Simulation summary

At the LDA level, orthorhombic Mo2PtNi in Pmmm shows a theoretical VBM–CBM gap of 0.00 eV.
According to HSE06, SnSe2O6 in P21/c (+2.4% biaxial strain in the (100) plane, other dimensions held) has a theoretical VBM–CBM gap of 4.65 eV.
According to HSE06, tetragonal HfTiTaPd in P4mm has a theoretical VBM–CBM gap of 0.00 eV.
According to LDA, delta-Al3Ni2 (-2% axial strain in the [11-20] direction) has a theoretical VBM–CBM gap of 0.00 eV.
According to HSE06, tetragonal Cs2MgPbS4 in I-42m has a theoretical VBM–CBM gap of 2.58 eV.
At the TPSS level, ReTe2 in P-6m2 shows a theoretical VBM–CBM gap of 0.00 eV.
According to WC, wurtzite gallium(III) nitride (-2.4% axial strain in the [1-100] direction) has a theoretical VBM–CBM gap of 1.84 eV. Experiment gives unstrained GaN (hexagonal, P63mc) a band gap of 3.45 eV.
At the r2SCANh level, SrNiF6 in R-3m shows a theoretical VBM–CBM gap of 3.47 eV.
According to PBEsol, Ag3CuCl4 in I-42m (+3.6% biaxial strain in the (100) plane, other dimensions held) has a theoretical VBM–CBM gap of 0.37 eV.
At the HSE06 level, cubic BeCd3S4 in P-43m (fixed BeZn3S4 cell) shows a theoretical VBM–CBM gap of 3.38 eV.
According to HSE06, tetragonal GaGe2Sb in I-42d (remark: doubtful) has a theoretical VBM–CBM gap of 0.26 eV.
At the HSE06 level, cubic SrMg in Pm-3m shows a theoretical VBM–CBM gap of 0.00 eV.